First-principles data

The (010) surface plane of V<sub>3</sub>W<sub>3</sub>Cr<sub>2</sub> [Immm, orthorhombic] (8.5 Å thick) was studied in hybrid DFT (HSE06), where its calculated E<sub>gap</sub> equals 0.00 eV.
Within hybrid DFT (HSE06), a (100)-cut slab of Ta<sub>3</sub>Mo (slab thickness ca. 9 Å, Miller indices {110} in the underlying cubic lattice, V substitution at the outermost Mo positions) is found to have a calculated E<sub>gap</sub> of 0.00 eV.
Within B1WC, Mg<sub>3</sub>ZnSeS<sub>2</sub>Te [Pmm2, orthorhombic] is found to have a calculated E<sub>gap</sub> of 2.22 eV.
The (11-20) surface plane of CdGaAsS [R3m, rhombohedral] (12.1 Å thick) was studied in DFT (PBEsol), where its calculated E<sub>gap</sub> equals 1.28 eV.
Within HSEsol, the (110) surface plane of TiPt<sub>2</sub>CuAl<sub>2</sub> [P2/m, monoclinic] (11.3 Å thick) is found to have a calculated E<sub>gap</sub> of 0.00 eV.
Within hybrid DFT (HSE06), the (100) surface plane of HfNb<sub>5</sub>C<sub>4</sub> [C2/m, monoclinic] (13.2 Å thick) is found to have a calculated E<sub>gap</sub> of 0.00 eV.
NbMo<sub>5</sub> [C2/m, monoclinic] was studied in HSE03, where its calculated E<sub>gap</sub> equals 0.00 eV.
Ti<sub>6</sub>Al<sub>2</sub>PN [C2/m, monoclinic] was studied in BEEF-vdW, where its calculated E<sub>gap</sub> equals 0.00 eV.
Sc3Ta2NbC6 [C2/m] was studied in HSEsol+SOC, where its calculated E<sub>gap</sub> equals 0.00 eV.
Within HISS, the (10-10) surface plane of Sc<sub>4</sub>IrCu<sub>2</sub>Al [R-3m, rhombohedral] (6.6 Å thick) is found to have a calculated E<sub>gap</sub> of 0.00 eV.
The (100) surface of Mg5Sb [Cmmm] (8.9 Å film) was studied in hybrid DFT (HSE06), where its calculated E<sub>gap</sub> equals 0.00 eV.
The (10-10) surface plane of Cu<sub>2</sub>FeAlO<sub>4</sub> [P-3m1, trigonal] (4.9 Å thick) was studied in hybrid DFT (HSE06), where its calculated E<sub>gap</sub> equals 1.75 eV.
Within SCAN0, KNa2Au3P2 [R-3m] is found to have a calculated E<sub>gap</sub> of 1.53 eV.
Within DFT (PBEsol), HfGeO4 [P21212] is found to have a calculated E<sub>gap</sub> of 3.10 eV.
Within SOGGA, the (100) surface plane of Sc<sub>4</sub>Ga<sub>2</sub>O [I4/mmm, tetragonal] (10.4 Å thick) is found to have a calculated E<sub>gap</sub> of 0.00 eV.
The (100) surface plane of Ag<sub>2</sub>CuInSe<sub>4</sub> [I-42m, tetragonal] (14.2 Å thick) was studied in hybrid DFT (HSE06), where its calculated E<sub>gap</sub> equals 0.00 eV.
The (11-20) surface plane of Sc<sub>4</sub>Pd<sub>2</sub>AuIn [R-3m, rhombohedral] (7.1 Å thick) was studied in hybrid DFT (HSE06), where its calculated E<sub>gap</sub> equals 0.00 eV.
Within HSE03, the (110) surface plane of Mg<sub>4</sub>Pd<sub>5</sub>Au [P4/mmm, tetragonal] (6.8 Å thick) is found to have a calculated E<sub>gap</sub> of 0.00 eV.
Within hybrid DFT (HSE06), the (11-20) surface of MgHg3S3Se [R3m] (8.3 Å film) is found to have a calculated E<sub>gap</sub> of 1.90 eV.
Within vdW-DF2, V<sub>5</sub>InBC [Imm2, orthorhombic] is found to have a calculated E<sub>gap</sub> of 0.00 eV.
In experiments on bulk SnO (P4/nmm), the band gap is 0.7 eV (indirect, approximate). The (010) surface plane of SnO [P2<sub>1</sub>2<sub>1</sub>2<sub>1</sub>, orthorhombic] (8.2 Å thick) was studied in DFT (PBEsol), where its calculated E<sub>gap</sub> equals 1.62 eV.
A (010) film of Ta5Sn (about 14 Å thick ({110} on the underlying cubic axes), with W for the outermost Ta) was studied in hybrid DFT (HSE06), where its calculated E<sub>gap</sub> equals 0.00 eV.
Within HISS, the (001) surface plane of CsBH<sub>4</sub> [F-43m, cubic] (3.6 Å thick) is found to have a calculated E<sub>gap</sub> of 6.85 eV.
MnSb<sub>2</sub> [Pa-3, cubic] was studied in hybrid DFT (HSE06), where its calculated E<sub>gap</sub> equals 0.00 eV.